Calculated properties

Formula; Space group; Case; Method; Remark; Surface energy [J/m2]
(101)-oriented Ti5In4Al surface; P4/mmm; slab thickness = 8.7 Å; DFT-HSE06; doubtful: it includes the strain energy of another functional's geometry; 1.72
(100)-oriented GdMn2Si2 surface; I4/mmm; slab thickness = 3.9 Å; PBEsol+SOC; -; 2.21
(010)-oriented FeBi2SnO6 surface; P21/c; slab thickness = 6.0 Å; DFT-r2SCAN; -; 0.72
TbHO2; P21/m; (010) surface, 3.6 Å film; PET-OMat-S (machine-learned potential); -; 0.68
(100)-oriented YbMgGe surface; Pnma; slab thickness = 3.6 Å; SevenNet-l3i5 (machine-learned potential); -; 0.72
(100)-oriented Sc2SbSe surface; Pnma; slab thickness = 6.8 Å; SevenNet-0 (machine-learned potential); -; 1.00
(101)-oriented BaCo2N2 surface; I4/mcm; slab thickness = 7.5 Å; PET-OMat-S (machine-learned potential); -; 0.85
(11-20)-oriented ZrHgS2 surface; R-3m; slab thickness = 3.6 Å; SG4; doubtful: it includes the strain energy of another functional's geometry; 0.41
(101)-oriented HfTa4Nb5 surface; P4/mmm; slab thickness = 12.9 Å; PET-OMat-S (machine-learned potential); -; 2.16
Ta3Nb2Au; P4/mmm; (110) surface, 9.4 Å film; DFT-HSE06; doubtful: it includes the strain energy of another functional's geometry; 2.40
(11-20)-oriented NiAgAl3 surface; R3m; slab thickness = 7.1 Å; DFT-HSE06; doubtful: it includes the strain energy of another functional's geometry; 1.12
VRh; P4/mmm; (101) surface, 6.5 Å film; WC; doubtful: it includes the strain energy of another functional's geometry; 2.60
(010)-oriented NbCuSn surface; Pnma; slab thickness = 7.8 Å; DFT-r2SCAN; -; 1.71
(010)-oriented Ba4SrAu surface; P21/m; slab thickness = 16.7 Å; MACE-MPA-0 (machine-learned potential); -; 0.24
(11-20)-oriented Zr6InC surface; R-3; slab thickness = 4.3 Å; DFT-PBEsol; -; 1.74
Nb5Co; Cmmm; (010) surface, 13.3 Å film; DFT-r2SCAN; -; 2.45
(110)-oriented Mg4La2PtAg surface; Amm2; slab thickness = 7.8 Å; DFT-PBEsol; -; 1.19
(100)-oriented InAlPAs surface; Pmn21; slab thickness = 4.1 Å; r2SCAN+rVV10; doubtful: it includes the strain energy of another functional's geometry; 0.74
(11-20)-oriented TaMoSi2C4 surface; P3m1; slab thickness = 6.3 Å; r2SCAN+SOC; doubtful: it includes the strain energy of another functional's geometry; 2.15
(001)-oriented silver ferrite surface; C2/c; slab thickness = 9.9 Å; CHGNet 0.3.0 (machine-learned potential); -; 0.37
(001)-oriented SrIrIn2Ga2 surface; Pmma; slab thickness = 14.5 Å; DFT-r2SCAN; -; 0.84
(100)-oriented MgGa2SiAs4 surface; I-42m; slab thickness = 14.4 Å; vdW-DF3-opt2; doubtful: it includes the strain energy of another functional's geometry; 1.20
YCuBC; P4/nmm; (100) surface, 3.5 Å film; HISS; doubtful: it includes the strain energy of another functional's geometry; 1.89
(100)-oriented Pt4Ni3Ga surface; I4/mmm; slab thickness = 5.8 Å; DFT-HSE06; doubtful: it includes the strain energy of another functional's geometry; 1.85
YAgSSe; P21; (001) surface, 13.0 Å film; optPBE-vdW; -; 0.59
(101)-oriented Ti4CuBi2 surface; I4/mcm; slab thickness = 8.7 Å; DFT-PBEsol; -; 1.56
(010)-oriented Ba2SeTe surface; Pmmn; slab thickness = 16.9 Å; SevenNet-0 (machine-learned potential); -; 0.19
(10-10)-oriented MgPb2Se3 surface; P-3m1; slab thickness = 3.6 Å; WC; doubtful: it includes the strain energy of another functional's geometry; 0.60
(100)-oriented matlockite-type BaFI surface; -; slab thickness = 13.8 Å; DFT (LDA); doubtful: it includes the strain energy of another functional's geometry; 0.46
Y3PdIn2Al3; P-62m; (10-10) surface, 18.5 Å film; HISS; doubtful: it includes the strain energy of another functional's geometry; 1.30
In2Al3PAs4; Cm; (010) surface, 6.1 Å film; TM; doubtful: it includes the strain energy of another functional's geometry; 0.80
PtAu8Ag6; R-3; (10-11) surface, 11.7 Å film; DFT-PBEsol; -; 1.09